Relaxed structures from a DFT study of gaseous PH2(hmds); name: (bis(trimethylsilyl)amino)phosphine

They can include metastable forms and fragments. An ion may have rearranged or come apart. Learned potentials proposed many of the starting structures.

The neutral form of PH2(hmds) (6 C, 20 H, 1 N, 1 P and 2 Si atoms, singlet), relaxed in ωB97X-D3(BJ):
30
pbc="F F F"
P 1.938 1.549 0.448
H 1.32 2.819 0.623
H 2.023 1.333 1.855
C -0.301 -0.707 2.561
Si -0.734 0.488 1.188
C -2.309 -0.08 0.35
C -1.084 2.172 1.922
N 0.594 0.571 0.048
Si 0.744 -0.508 -1.324
C -0.494 -0.066 -2.656
C 0.48 -2.28 -0.774
C 2.453 -0.389 -2.069
H 0.639 -0.419 3.058
H -0.178 -1.73 2.173
H -1.093 -0.727 3.327
H -3.099 -0.159 1.115
H -2.646 0.652 -0.401
H -2.224 -1.061 -0.138
H -1.239 2.928 1.135
H -0.28 2.526 2.583
H -2.009 2.113 2.519
H -0.329 -0.696 -3.545
H -1.536 -0.207 -2.334
H -0.371 0.986 -2.96
H -0.51 -2.452 -0.327
H 1.241 -2.568 -0.03
H 0.579 -2.96 -1.636
H 2.511 -1.093 -2.916
H 3.241 -0.653 -1.348
H 2.673 0.621 -2.447

The cation of PH2(hmds) (6 C, 20 H, 1 N, 1 P and 2 Si atoms, charge +1, doublet), relaxed in ωB97X-D3(BJ):
30
pbc="F F F"
P 1.599 1.781 0.328
H 2.167 2.16 -0.901
H 0.982 2.941 0.829
C -0.288 -0.961 2.478
Si -0.839 0.384 1.329
C -2.378 0.002 0.371
C -1.026 1.985 2.255
N 0.498 0.626 0.087
Si 0.757 -0.547 -1.308
C -0.382 0.03 -2.651
C 0.408 -2.264 -0.709
C 2.542 -0.406 -1.816
H 0.698 -0.733 2.912
H -0.239 -1.949 2.003
H -1.007 -1.026 3.311
H -3.205 -0.108 1.092
H -2.643 0.824 -0.311
H -2.323 -0.931 -0.206
H -1.284 2.837 1.608
H -0.151 2.247 2.871
H -1.868 1.85 2.955
H -0.204 -0.577 -3.554
H -1.443 -0.073 -2.383
H -0.191 1.081 -2.916
H -0.619 -2.416 -0.351
H 1.11 -2.568 0.083
H 0.56 -2.946 -1.562
H 2.748 -1.246 -2.501
H 3.24 -0.51 -0.97
H 2.781 0.513 -2.37

The anion of PH2(hmds) (6 C, 20 H, 1 N, 1 P and 2 Si atoms, charge -1, doublet), relaxed in ωB97X-D3(BJ):
30
pbc="F F F"
P 0.184 2.81 1.116
H 1.245 2.15 1.791
H -0.771 2.496 2.115
C -0.648 -0.955 -2.392
Si -0.339 0.643 -1.405
C -1.598 1.887 -2.072
C 1.356 1.24 -2.013
N -0.462 0.446 0.247
Si 0.049 -0.749 1.288
C -0.375 -0.379 3.096
C 1.92 -1.081 1.261
C -0.746 -2.444 0.954
H -1.62 -1.403 -2.122
H -0.648 -0.758 -3.479
H 0.135 -1.704 -2.184
H -1.511 2.011 -3.166
H -2.623 1.552 -1.841
H -1.448 2.87 -1.597
H 2.145 0.534 -1.7
H 1.389 1.326 -3.114
H 1.596 2.225 -1.581
H -1.452 -0.165 3.198
H 0.176 0.5 3.467
H -0.13 -1.24 3.743
H 2.231 -1.434 0.262
H 2.219 -1.844 2.001
H 2.478 -0.154 1.474
H -1.845 -2.365 0.999
H -0.424 -3.193 1.7
H -0.48 -2.82 -0.047

The neutral form of PH(hmds) (6 C, 19 H, 1 N, 1 P and 2 Si atoms, doublet), relaxed in ωB97X-D3(BJ):
29
pbc="F F F"
P -1.423 -2.076 0.602
H -2.441 -1.376 1.313
C 2.38 -0.482 0.573
Si 1.049 -1.04 -0.618
C 1.238 -0.184 -2.27
C 1.235 -2.876 -0.903
N -0.531 -0.719 0.09
Si -1.105 0.876 0.559
C -0.107 2.227 -0.266
C -0.94 1.061 2.412
C -2.879 1.112 0.019
H 2.326 0.594 0.796
H 2.288 -1.029 1.524
H 3.38 -0.688 0.159
H 0.362 -0.373 -2.91
H 2.123 -0.592 -2.786
H 1.375 0.903 -2.185
H 0.458 -3.27 -1.576
H 2.215 -3.057 -1.375
H 1.196 -3.454 0.032
H -0.446 3.191 0.148
H -0.277 2.256 -1.352
H 0.975 2.156 -0.084
H 0.116 0.983 2.714
H -1.316 2.043 2.742
H -1.503 0.283 2.95
H -2.978 0.928 -1.063
H -3.187 2.152 0.214
H -3.584 0.45 0.541

The cation of PH(hmds) (6 C, 19 H, 1 N, 1 P and 2 Si atoms, charge +1, singlet), relaxed in ωB97X-D3(BJ):
29
pbc="F F F"
P -0.614 -2.213 1.047
H 0.432 -3.039 0.537
C 2.613 -0.182 0.469
Si 1.264 -0.617 -0.723
C 0.902 0.706 -1.968
C 1.582 -2.22 -1.604
N -0.242 -0.84 0.348
Si -1.35 0.602 0.76
C -2.465 0.026 2.128
C -2.326 0.983 -0.766
C -0.235 1.959 1.349
H 2.424 0.762 0.999
H 2.761 -0.978 1.216
H 3.559 -0.071 -0.086
H 0.101 0.408 -2.66
H 1.819 0.834 -2.567
H 0.657 1.687 -1.538
H 0.682 -2.622 -2.094
H 2.312 -2.003 -2.402
H 2.028 -3.004 -0.974
H -3.089 0.89 2.413
H -1.92 -0.291 3.031
H -3.15 -0.781 1.829
H -2.813 0.079 -1.165
H -3.126 1.688 -0.488
H -1.738 1.448 -1.567
H 0.334 1.651 2.241
H -0.87 2.811 1.645
H 0.47 2.325 0.59

The anion of PH(hmds) (6 C, 19 H, 1 N, 1 P and 2 Si atoms, charge -1, singlet), relaxed in ωB97X-D3(BJ):
29
pbc="F F F"
P -2.12 -1.015 -0.902
H -2.506 -1.628 0.338
C 0.534 -2.917 0.505
Si 0.74 -1.329 -0.485
C 2.381 -0.593 0.117
C 1.054 -1.777 -2.286
N -0.568 -0.257 -0.293
Si -0.866 1.298 0.331
C -2.052 1.286 1.793
C -1.527 2.487 -0.97
C 0.704 2.132 0.994
H 1.419 -3.568 0.392
H -0.36 -3.461 0.166
H 0.408 -2.684 1.576
H 2.365 -0.352 1.192
H 3.18 -1.336 -0.049
H 2.653 0.322 -0.433
H 0.151 -2.23 -2.723
H 1.302 -0.872 -2.866
H 1.895 -2.486 -2.374
H -3.036 0.909 1.482
H -2.168 2.302 2.212
H -1.668 0.625 2.589
H -2.448 2.08 -1.413
H -0.786 2.622 -1.776
H -1.742 3.476 -0.529
H 1.152 1.573 1.831
H 1.473 2.254 0.215
H 0.437 3.137 1.364
